First-principles data

Crystal  Case  Theory  Remark  Result
adsorbate-free W (110) facet  O atom (bonded to C, and to W of the surface) of intact adsorbed benzaldehyde, coverage 0.88 per nm²  r2SCAN+rVV10  -  bonded O–C distance 1.38 angstrom; O–W(surf) bond length 1.97 angstrom; height z (z = 0 at the top heavy atom of the adsorbate-free surface) 2.1 angstrom
bare NiSi(010), in the setting Pnma, whose b is the shortest axis  O atom (bonded to C and Ti) of intact adsorbed Ti(OiPr)4, coverage 0.44 per nm²  r2SCAN+rVV10  the thin slab distorts; the surface is metastable, as it has a lower form; partly dissociated, with a bond stretched by over 18%  bonded O–C distance 1.43 angstrom; bonded O–Ti distance 1.76 angstrom; height z (z = 0 at the top heavy atom of the adsorbate-free surface) 3.4 angstrom